- Sr2Au6Ga (Fm-3m): DFT-r2SCAN EFG tensor eigenvalue V_zz for Au -16.6 ×10²¹ V/m², EFG asymmetry parameter η at the Au site 0.00, unsigned quadrupole coupling constant (QCC) of Au 219 MHz, Au NQR frequency ν_NQR (highest line) 110 MHz
- Fe2Co2Ni3 (C2/m): r2SCAN + SOC orbital magnetic moment of iron with spins along [0.17 0 1] 0.052 μ_B, orbital magnetic moment of cobalt with spins along [0.17 0 1] 0.073 μ_B, orbital magnetic moment of iron with spins along the b axis 0.053 μ_B
- Yb on InP(110): DFT-r2SCAN energy per unit interface area -2.92 J/m2
- CsHoS2 (R-3m), p-type carriers: r2SCAN + SOC highest power factor normalised by the relaxation time at 300 K 9.0 ×10¹⁰ W/(m K² s)